Simulation summary

CsCrV2O7 [P2/c] by r²SCAN+rVV10 -> volume 13.0 Å³/atom
TmGaS3 [Ama2] by HSE06+D3 -> volume 23.6 Å³/atom